Computed values

CuPt3La2Ge4 [P-4m2]; DFT (r2SCAN); magnitude of the Cu quadrupole coupling constant 1.68 MHz; highest Cu NQR frequency 0.842 MHz
TaAlBaO5 [C2/c]; DFT (r2SCAN); magnitude of the Al quadrupole coupling constant 2.30 MHz; highest Al NQR frequency 0.652 MHz; Vzz at the Ta nucleus 19.8 ×10²¹ V/m²; Ta quadrupolar asymmetry parameter ηQ 0.70; magnitude of the Ta quadrupole coupling constant 1519 MHz; highest Ta NQR frequency 309 MHz